First-principles data

r²SCAN predicts that tetragonal CsCu$_4$S$_3$ [P4/mmm] has a mean atomic volume of 18.9 Å³ per atom. G0W0@r2SCAN (with r2SCAN's spin-orbit coupling added) predicts that Sr-åkermanite (strontium magnesium disilicate) has a theoretical E$_g$^dir (G0W0+SOC) of 8.06 eV and a theoretical offset of the smallest direct gap above the band gap in G0W0 with SOC of 0.33 eV. r²SCAN gives orthorhombic Lu$_2$W$_3$O$_{12}$ (lutetium tungstate) [Pbcn] a mean atomic volume of 20.2 Å³ per atom. RPBE gives the (110) surface of WPt2 [Immm] an energy of hydrogen adsorption with the revised Perdew–Burke–Ernzerhof (RPBE) functional of -0.33 eV, a ΔE_CH$_3$* (RPBE) of 0.76 eV and an E$_{ads}$(H) − E$_{ads}$(CH$_3$) (RPBE) of -1.10 eV.